Computed values

- Mg1 Mn1 N2 [R-3m]: r²SCAN net magnetization 0.0 μ_B/atom
- dolomite CaMg(CO3)2: r²SCAN principal component of the electric field gradient at the calcium site -1.66 ×10²¹ V/m², asymmetry parameter η of the Ca EFG tensor 0.00, Ca NQCC (absolute value) 1.63 MHz, highest ν_NQR(Ca) 0.350 MHz, principal component of the electric field gradient at the magnesium site -0.189 ×10²¹ V/m², asymmetry parameter η of the Mg EFG tensor 0.00
- Ag1 Au6 Sn2 [C2/m]: r²SCAN Re ε_r at 633 nm wavelength -18, optical dielectric constant (imaginary part, 633 nm) 20
- Br3 Tc1 [Pmmn]: HSE computed min. direct gap 1.53 eV